Compound	Case	Theory	Remark	Result
clean copper (111) surface	SiH4 adsorbed, 0.88 nm² surface unit cell	r2SCAN+rVV10	-	Δμ per cell on adsorption (positive for positive end outward) 0.15 e Å; ΔΦ_ads -0.29 eV; ZPE correction to E_ads -0.03 eV; ΔS_ads^harm at 250 °C, 1 bar -138 J/(mol K)
SiO₂(101) in the α-cristobalite phase functionalized with Si-H groups at 4.9 nm⁻²	butanethiol adsorbed, 1.63 nm² surface unit cell	r2SCAN+rVV10	-	Δμ per cell on adsorption (positive for positive end outward) 0.02 e Å; ZPE correction to E_ads 0.02 eV; ΔS_ads^harm at 250 °C, 1 bar -162 J/(mol K)
clean tungsten (110) surface	trimethoxy(phenyl)silane adsorbed, 1.13 nm² surface unit cell	r2SCAN+rVV10	crowded by its periodic images	Δμ per cell on adsorption (positive for positive end outward) 1.14 e Å; ΔΦ_ads -1.83 eV; ZPE correction to E_ads -0.09 eV; ΔS_ads^harm at 250 °C, 1 bar -266 J/(mol K)
a-Si₃N₄ with 4.3 NH₂/nm² and 4.3 NH/nm²	TiBr4 adsorbed, 1.16 nm² surface unit cell	r2SCAN+rVV10	includes a surface proton's move; one patch of a glass that a learned potential made; the slab has a lower form	Δμ per cell on adsorption (positive for positive end outward) -1.33 e Å; ZPE correction to E_ads 0.07 eV; ΔS_ads^harm at 250 °C, 1 bar -189 J/(mol K)
clean molybdenum (110) surface	chlorotrimethylsilane adsorbed, 1.12 nm² surface unit cell	r2SCAN+rVV10	-	Δμ per cell on adsorption (positive for positive end outward) 0.71 e Å; ΔΦ_ads -1.16 eV; ZPE correction to E_ads -0.02 eV; ΔS_ads^harm at 250 °C, 1 bar -146 J/(mol K)
Cl-covered m-HfO₂(1̄11) (terminal: 2.3 nm⁻², bridging: 6.9 nm⁻²)	bis(cyclopentadienyl)ruthenium adsorbed, 1.31 nm² surface unit cell	r2SCAN+rVV10	includes the strain of a crowded layer	Δμ per cell on adsorption (positive for positive end outward) 0.09 e Å; ZPE correction to E_ads 0.02 eV; ΔS_ads^harm at 250 °C, 1 bar -155 J/(mol K)
amorphous Al₂O₃ with 7.2 OH/nm²	H2 adsorbed on a full inhibitor layer of trichloro(propyl)silane (bound by Si(nPr)Cl3 + H* → SiC3H7Cl2* + HCl; 2.7 per nm²), 1.11 nm² surface unit cell	r2SCAN+rVV10	one patch of a glass that a learned potential made; the slab has a lower form	Δμ per cell on adsorption (positive for positive end outward) 0.01 e Å; ZPE correction to E_ads 0.05 eV; ΔS_ads^harm at 250 °C, 1 bar -71 J/(mol K)
bare Si(100), with buckled dimers (p(2×2))	SnCl4 adsorbed, 1.18 nm² cell	r2SCAN+rVV10	a lower, reacted state exists	Δμ per cell on adsorption (positive for positive end outward) 0.11 e Å; ZPE correction to E_ads 0.00 eV; ΔS_ads^harm at 250 °C, 1 bar -147 J/(mol K)